Calculated properties

Formula	Symmetry	System	Functional	Four-phonon contribution to the total scattering rate of heat-carrying phonons at 150 K (BTE, r2SCAN+U) [%]	Λ_50 (r2SCAN+U phonon BTE, 150 K) [nm]
Ag2BiNi2V2O8(AsO4)	I41/acd	temperature: 150	r²SCAN+U	11.0	8.0